Calculated properties

Q: What does DFT (PBEsol) give for an atomically thin sheet of CdGeBr₄Cl₂ (remark: doubtful)?
A: The hole eff. mass (directional harmonic avg.) is 2.054 m0.

Task: estimate the PET-MAD-S 1.6+D3(BJ) (machine-learned potential) result for rocksalt CaSe (space group Fm3̄m).
Answer: volume per atom 26 Å³/atom

Task: estimate the PBE+D3(BJ) result for an atomically thin sheet of trigonal PtAsBr (space group P3m1) (2-layer slab) (remark: doubtful).
Answer: electron affinity χ 4.0 eV

Task: estimate the r²SCAN+D3(BJ) result for a sheet of alpha-PtO2 (space group P-3m1) (2 layers).
Answer: electron affinity χ 5.5 eV

Q: What does DFT (PBE) give for a (001)-oriented monoclinic YNbO₄ surface (space group P2/c) (10.6 Å thin film)?
A: The E_surf is 0.8 J/m^2.

Q: What does DFT (r2SCAN) give for a (110)-oriented zincblende SiGe surface (H-terminated 9.8 Å slab)?
A: The ionization energy is 4.7 eV.

Task: estimate the DFT (r2SCAN) result for rhombohedral YBiGa₂O₆ (space group R3) (remark: doubtful: it includes the strain energy of another functional's geometry).
Answer: E_mix (ref. BiGaO₃ and YGaO₃, both R3c) 14.62 meV atom⁻¹

Q: What does DFT (PBE) give for MnP-type PdSi (space group Pnma)?
A: The heat of formation is -0.5 eV atom⁻¹.
Measurements on PdSi (Pnma) find a formation enthalpy of -57.7 kJ/mol (298 K).

Task: estimate the DFT (PBE) result for a sheet of SnGeSeTe (space group Pm) (2 layers) (remark: doubtful).
Answer: ionization energy 3.6 eV

Task: estimate the hybrid DFT (HSE06) result for a (110) film of HgSe (about 9 Å thick).
Answer: theoretical direct band gap 1.290 eV

Task: estimate the DFT (PBEsol) result for the neutral hydrogen interstitial (Hᵢ) in rhombohedral Zr₂PdNiSn₂ (space group R3m) (24-atom simulation cell, with respect to the elemental phases).
Answer: defect formation enthalpy ΔH_f 0.5 eV

Task: estimate the DFT (PBEsol) result for fluorine at the oxygen position (FO) (next to 2 Hf) in tetragonal Ba₂HfZrO₆ (space group P4/mmm) (1 in every 18 substituted).
Answer: unit cell dimension a 5.902 Å, c 4.194 Å, ⟨d_NN⟩ (dopant site, 2-fold coordination) 2.215 Å and relative change in mean atomic volume 0.555 %